compound; case; method; remark; result
vapour-phase abstraction Al(CH3CH(CH3)O)(CH3)2 + H → Al(CH3C(CH3)O)(CH3)2 + H2; -; ωB97M-V//ωB97X-D3(BJ); -; "ΔrH(298 K) -45.5 kJ/mol; ΔG_rxn (100 °C, 1 bar) -53.9 kJ/mol; ΔG_rxn (200 °C, 1 bar) -56.4 kJ/mol; ΔG_rxn (300 °C, 1 bar) -59.1 kJ/mol; ΔG_rxn (400 °C, 1 bar) -61.8 kJ/mol"
pristine Mo(110); Co atom (bonded to 5 C, and to 4 Mo of the surface) of intact adsorbed CoCp2, adsorbed at a surface density of 0.89 × 10¹⁴ per cm²; PBEsol ΔSCF on r2SCAN+rVV10 geometries; "its lab check passed, but had no case like this; partly dissociated, with a bond stretched by over 18%; its calibration, in a metal, may not carry over; less sure for a transition metal in a compound"; Co 2p3/2 core-level binding energy (CLBE, Fermi-level reference, aligned to one measured peak) 778.68 eV